{"compound": "glassy Si20.6Y8.3Mg6.7Al4O48.3N12.1", "method": "r²SCAN+rVV10", "remark": "a learned potential made the glass", "electronic dielectric constant": 3.16, "static dielectric constant": 10.2}
{"compound": "glassy germanium-arsenic-sulfur (12 at.% Ge, 7 at.% As and 81 at.% S)", "method": "r²SCAN+rVV10", "remark": "a learned potential made the glass", "electronic dielectric constant": 4.71, "static dielectric constant": 5.67}
{"compound": "amorphous Si36N28C20H16 at 2.019 g/cm³", "method": "r²SCAN+rVV10", "remark": "a learned potential made the glass", "electronic dielectric constant": 3.99, "static dielectric constant": 6.35}
{"compound": "amorphous Ge40Te37Se23", "method": "r²SCAN+rVV10", "remark": "a learned potential made the glass", "electronic dielectric constant": 14.1, "static dielectric constant": 27.3}